DFT results

At the SCAN+rVV10 level, rhombohedral BaBiO₃ (R3̄) (-1% uniaxial deformation along [0001]) shows a ΔE vs. the undeformed cell of 0.736 meV/atom and a σ (uniaxial, tension positive) of -1.327 GPa.
According to r²SCAN, In₅Ga₃P₄As₄ (Cm) (+1% (010) biaxial strain) has a ΔE vs. the undeformed cell of 2.118 meV/atom and a mean in-plane stress σ_∥ (positive = tensile) of 1.399 GPa.
According to SG4, Li3SeH (Pm-3m) (+1% biaxial strain in the (111) plane, other dimensions held) has a ΔE vs. the undeformed cell of 0.517 meV/atom and a mean in-plane stress σ_∥ (positive = tensile) of 1.071 GPa.
According to PET-OMat-S (machine-learned potential), ScNb2O6 (P21) (+1% uniaxial strain along [100]) has a ΔE vs. the undeformed cell of 0.546 meV/atom and a σ (uniaxial, tension positive) of 1.427 GPa.
At the SevenNet-0 (machine-learned potential) level, Sc₂SiSe (R3̄m) (+1.5% uniaxial deformation along [112̄0]) shows a ΔE vs. the undeformed cell of 0.617 meV/atom and a σ (uniaxial, tension positive) of 0.642 GPa.
At the rev-vdW-DF2 level, Ga₅Al₃Se₅S₃ (P3m1) (+0.75% uniaxial deformation along [11̄00]) shows a ΔE vs. the undeformed cell of 0.332 meV/atom and a σ (uniaxial, tension positive) of 0.661 GPa.
According to r²SCAN, C₁₃H₁₁Br₂N₂Sb (Cm) ((001) biaxial strain, ε_∥ = +2%, ε_⊥ = 0) has a ΔE vs. the undeformed cell of 0.581 meV/atom and a mean in-plane stress σ_∥ (positive = tensile) of 0.311 GPa.
According to MS2, rock-salt YN (Fm-3m) (+1.5% uniaxial strain along [001]) has a ΔE vs. the undeformed cell of 2.768 meV/atom and a σ (uniaxial, tension positive) of 4.139 GPa.